Calculated properties

Crystal & Case & Theory & Remark & Result \\
\hline
aqueous [PO2(OH)2]⁻ & tetrahedral, singlet & ωB97M-V/SMD//B3LYP-D4 with no outer waters & - & HOMO energy -10.178 eV; LUMO energy (may be a diffuse state) 0.927 eV; continuum solvation energy -311.0 kJ/mol; dipole moment (about the center of mass) 6.64 D \\
bare rutile TiO2(110) & ordered monolayer of the thiol C8H18S (R-SH → RS* + H*, R = octyl, H* on a surface anion), surface density 3.49 molecules per nm², 2 in each cell & rev-vdW-DF2 & not checked against measurements; sensitive to the slab's thickness; protons moved, so the layer isn't quite the equation's product & reaction energy per molecule (from the uncoated surface and the gas, negative if favourable) -1.41 eV; reaction energy per area (from the uncoated surface and the gas, negative if favourable) -4.9 eV/nm² \\
gaseous SiMe3(NHMe) & name: trimethyl(methylamino)silane & binary-encounter-Bethe (BEB) theory on Hartree-Fock orbitals with an ωB97M-V threshold & not checked against measurements & total electron-impact ionization cross section at 10 eV 0.241 Å²; total electron-impact ionization cross section at 12 eV 0.628 Å²; total electron-impact ionization cross section at 15 eV 1.91 Å²; total electron-impact ionization cross section at 20 eV 5.83 Å²; total electron-impact ionization cross section at 30 eV 11.5 Å²; total electron-impact ionization cross section at 50 eV 16.2 Å² \\
the gas-phase reaction Ru(C2H5)Cp(CO)2 + Si(OH)(CH3)(OSiH3)2 → Ru(OSi(CH3)(OSiH3)2)Cp(CO)2 + C2H6 & second reactant: a molecular model of a silanol beside a methyl; surface modeled: a low-k organosilicate & transition-state theory with Eckart tunneling on PW6B95-D3(BJ)//ωB97X-D3(BJ) & not checked against measurements & log10 of the rate constant in cm³ molecule⁻¹ s⁻¹ (100 °C, high-pressure limit) -48.0; log10 of the rate constant in cm³ molecule⁻¹ s⁻¹ (200 °C, high-pressure limit) -41.5; log10 of the rate constant in cm³ molecule⁻¹ s⁻¹ (300 °C, high-pressure limit) -37.3; log10 of the rate constant in cm³ molecule⁻¹ s⁻¹ (400 °C, high-pressure limit) -34.2 \\